We ran GW (G0W0 from r2SCAN) on LiHoS₂ (No. 166) (remark: 4f levels left out) and found that its calculated band gap is 3.62 eV.
When ZrTi₂B₆ (No. 191) is calculated with DFT-r2SCAN, the calculated band gap is 0.00 eV.
We ran DFT-HSE06 on CaMg14CoO16 (Pmmm) and found that its calculated band gap is 4.64 eV.
When Tl₂HgSnI₄ (No. 12) is calculated with DFT-HSE06, the calculated band gap is 1.82 eV.
We ran r2SCAN+rVV10 on BaThBr6 (Pmma) and found that its calculated band gap is 2.97 eV.
We ran DFT-HSE06 on CsLiB₂Cl₈ (No. 148) and found that its calculated band gap is 7.71 eV.
We ran DFT-r2SCAN on Rh₄Zn₃Ge (No. 166) and found that its calculated band gap is 0.00 eV.
When Li4RhZrO6 (C2) is calculated with DFT-HSE06, the calculated band gap is 1.76 eV.
We ran DFT-r2SCAN on La₂CoZnC (No. 123) and found that its calculated band gap is 0.00 eV.
We ran DFT-HSE06 on Rh₂Si (No. 225) and found that its calculated band gap is 0.00 eV.
We ran DFT-HSE06 on LaRhBi₂ (No. 129) and found that its calculated band gap is 0.00 eV.
When CoPdO₃ (No. 148) is calculated with DFT-HSE06, the calculated band gap is 2.28 eV.
When RbSrAsS₄ (No. 11) is calculated with DFT-HSE06, the calculated band gap is 3.11 eV.
When LaNiPtSn₂ (No. 11) is calculated with DFT-r2SCAN, the calculated band gap is 0.00 eV.
We ran DFT-HSE06 on Rb₂HgAuCl₆ (No. 12) and found that its calculated band gap is 1.21 eV.
When CuMnCr4Se8 (F-43m) is calculated with DFT-HSE06, the calculated band gap is 0.00 eV.
When CaBiRhO₆ (No. 163) is calculated with DFT-HSE06, the calculated band gap is 0.68 eV.
We ran DFT-HSE06 on Ba7Fe6S14 (C2/c) and found that its calculated band gap is 2.50 eV.
When TiPO4 (Pnma) is calculated with DFT-HSE06, the calculated band gap is 3.05 eV.
We ran DFT-HSE06 on BiScV2O8 (P-3m1) and found that its calculated band gap is 3.99 eV.
When CaRh₂O₄ (No. 62) is calculated with GW (G0W0 from r2SCAN), the calculated band gap is 2.24 eV.
We ran DFT-HSE06 on Ag6MgS4 (P42/nmc) and found that its calculated band gap is 1.56 eV.
When Mn₃Nb₆O₁₁ (No. 164) is calculated with DFT-HSE06, the calculated band gap is 1.31 eV.
We ran DFT-HSE06 on Cs₃AgSe (No. 11) and found that its calculated band gap is 0.16 eV.